strontium chromium niobium oxide Sr2CrNbO6 (C2/m), neutral O interstitial, 30-site supercell, all Δμ = 0 relative to the elemental phases by DFT-PBEsol (remark: not the ground state) => formation energy E_f 1.51 eV
rubidium gold oxide Rb4Au2O (C2/m), neutral Au vacancy, 35-site supercell, all Δμ = 0 relative to the elemental phases by DFT-HSE06 (remark: doubtful: it includes the strain energy of another functional's geometry) => formation energy E_f 0.50 eV
La5Ag2Sb (I4/mcm), neutral N interstitial, 32-atom cell, from the pure elements by DFT-r2SCAN => formation energy E_f -2.95 eV
Fe-Co-Al compound FeCoAl2 (P4/mmm), neutral Co-on-Al antisite, +2.25% biaxial (001) strain, 32-atom supercell, elemental reference states by DFT-PBEsol => formation energy E_f 1.47 eV
HfZrS2Te2, neutral Hf-on-Te antisite (next to 1 Hf and 2 Zr) in a sheet, 36-site supercell, all Δμ = 0 relative to the elemental phases by DFT-PBEsol => formation energy E_f 3.57 eV
sodium thallium indium sulfide Na2TlInS4 (P2/m), neutral Na vacancy (site 2 of 2), 32-site supercell, all Δμ = 0 relative to the elemental phases by N12 (remark: doubtful: it includes the strain energy of another functional's geometry) => formation energy E_f 2.98 eV
Ta2W2Se5Te3 (P1), neutral Se vacancy (site 4 of 5), 24-site supercell, all Δμ = 0 relative to the elemental phases by optB88-vdW (remark: doubtful: it includes the strain energy of another functional's geometry) => formation energy E_f 2.73 eV
Cu-Ti-Bi compound CuTi2Bi3 (P-4m2), neutral Bi-on-Ti antisite, 24-site supercell, all Δμ = 0 relative to the elemental phases by DFT-r2SCAN => formation energy E_f 1.65 eV